Within DFT-r2SCAN, Hg1 Na1 (I213) is found to have a magnetic moment of 0.00 μB/atom.
Bi3 Mg1 Pt2 (R3m) was studied in DFT-r2SCAN, where its magnetic moment equals 0.00 μB/atom.
Within DFT-r2SCAN, C1 N1 Nb1 W1 (Pmm2) is found to have a magnetic moment of 0.00 μB/atom.
Ca1 Ra2 Si1 (P4/nmm) was studied in DFT-r2SCAN, where its magnetic moment equals 0.00 μB/atom.
Tm3ScNi8Sn4 (Pmm2) was studied in DFT-r2SCAN (remark: 4f moments left out), where its magnetic moment equals 0.00 μB/atom.
Within DFT-HSE06, S3 Se1 Sn1 Sr3 (Cm) is found to have a magnetic moment of 0.00 μB/atom.
Within r2SCAN+rVV10, GaF (gallium monofluoride) (P4/nmm) is found to have a magnetic moment of 0.00 μB/atom.
Within r2SCAN+rVV10, TlPbSeCl (P4/nmm) is found to have a magnetic moment of 0.00 μB/atom.
Within DFT-r2SCAN, B1 O5 Si1 Tb1 (P21/c) (remark: 4f moments left out) is found to have a magnetic moment of 0.00 μB/atom.
C2 Na1 Si1 (P-3m1) was studied in DFT-r2SCAN, where its magnetic moment equals 0.00 μB/atom.
B6 Hg4 O13 (I-43m) was studied in DFT-r2SCAN, where its magnetic moment equals 0.00 μB/atom.
Within DFT-r2SCAN, Ta5Mo2Re (P4mm) is found to have a magnetic moment of 0.00 μB/atom.